Simulation summary

[r2SCAN+rVV10] amorphous SiO2 with 4.1 OH per 100 Å² of surface, reaction [C6H5O]* + MoCl5 → Cl* + [C6H5O]MoCl4 at a full inhibitor layer of phenol (bound by phenol + OH* → C6H5O* + H2O; 4.1 per nm²), less one molecule per cell,, A = 1.45 nm² per cell (remark: not checked against measurements; one patch of a glass that a learned potential made; the slab has a lower form): final-state energy with products adsorbed, relative to reactants at infinite separation = -0.59 eV, reaction energy from the separated reactants to the separated products = 0.36 eV